DFT results

CaCl₆LaNa in P3, #143 by SCAN → computed Eg 4.64 eV
CdMg₅O₆ in P2/m, #10 by r²SCAN → formation energy -2.68 eV/atom
HfPt₂Si₂ in I4/mmm, #139 by HSE06 → electronic DOS in a window of about ±0.2 eV centered on the Fermi energy 0.416 states/eV per atom
FeSi₂ (iron disilicide) in Fm3̄m, #225 by GW (G0W0@PBEsol) → computed Eg 0.00 eV [experiment: FeSi2 (β, Cmce): band gap = 0.85 eV (direct)]